Computed values

Formula  Case  Theory  Remark  Work function [eV]
HfSTe  atomically thin sheet, both in-plane lattice constants changed by -1%  DFT-PBEsol  -  4.82
GeIn2Te4  atomically thin sheet, both in-plane lattice constants changed by -1.5%  DFT-r2SCAN  -  5.24
Hf4SSeTe6  atomically thin sheet  r2SCAN+D3(BJ)  doubtful  4.80
Si  sheet  DFT-HSE06  -  4.65
LiTa2S4  sheet  DFT-r2SCAN  -  5.89
SSeV  atomically thin sheet, both in-plane lattice constants changed by -0.5%  DFT (LDA)  doubtful  5.47
WNbS3Se  sheet, -1.5% uniaxial strain in its plane, at right angles to a shortest lattice vector  DFT-PBE  doubtful  5.80
TaTe4W  atomically thin sheet, both in-plane lattice constants changed by +1%  revPBE  -  4.64
PdS6Ta2  atomically thin sheet, both in-plane lattice constants changed by +1.6%  DFT-PBE  -  5.51
In2SSeTe  atomically thin sheet  HSE03  doubtful: this k-mesh is coarse for a metal  6.01
Ti2GeO2  sheet, on the lattice of V2GeO2  DFT-PBEsol  -  5.49
S2Ta  atomically thin sheet  DFT-PBEsol  -  5.11
CoO2  atomically thin sheet, uniaxially strained in-plane by +3.2%, normal to a shortest lattice vector, remaining dimensions unchanged  DFT-PBEsol  -  7.57
NbS2Se2Ta  atomically thin sheet  DFT-PBEsol  -  5.75
YCI  sheet, +3% uniaxial strain along a shortest lattice vector, other dimensions held  DFT-PBE  -  4.39
Pd2SeTe  atomically thin sheet  DFT-r2SCAN  doubtful  5.15
MoReS4  atomically thin sheet, both in-plane lattice constants changed by +3%  DFT-PBE  -  4.36
STe3Ti2  atomically thin sheet, both in-plane lattice constants changed by +1.5%  DFT-r2SCAN  -  5.18
Se4VW  atomically thin sheet  WC  -  5.38
NbS2  atomically thin sheet  DFT-PBE  -  6.06
MgMnSSe  atomically thin sheet, in the unit cell of MnFeSSe  DFT-PBEsol  doubtful  4.83
CoNiO4  atomically thin sheet, uniaxially strained by +2% along a shortest lattice vector, transverse dimensions unchanged  DFT-PBE  -  7.66
Cl2P2VZr  atomically thin sheet, in the unit cell of ZrVAs2Cl2  revPBE  doubtful  4.94
ZnIn2S4  sheet, +3% uniaxial strain along a shortest lattice vector, other dimensions held  TPSS  doubtful  6.47